## HfZrO4 (HZO) (Pc, monoclinic), Zr vacancy defect (VZr), polar orthorhombic phase, Hf and Zr in alternate (001) planes, charge -1, spin 1/2, about C1 symmetry, nucleus: Zr with 7 O at 2.09 to 2.32 Å, 2.98 Å from the atom with the most spin
PBEsol on HSE06 geometries results
remark: the state is in doubt; the isotropic part lacks core polarization
anisotropic component (A∥ − A_iso)/2 of the ⁹¹Zr hyperfine tensor: -4.85 MHz

## monoclinic ZrO2 (P21/c), C on O's site next to a vacancy of O, charge +1, spin 1/2, on the O site with 4 Zr at a mean 2.21 Å and the O site with 3 Zr at a mean 2.09 Å, about C1 symmetry, nucleus: Zr with 5 O at 2.05 to 2.18 Å and 1 C at 2.18 Å, 2.18 Å from the atom with the most spin
DD-PBE0 on HSE06 geometries results
remark: this charge is never the stable one; the isotropic part lacks core polarization
anisotropic component (A∥ − A_iso)/2 of the ⁹¹Zr hyperfine tensor: -4.75 MHz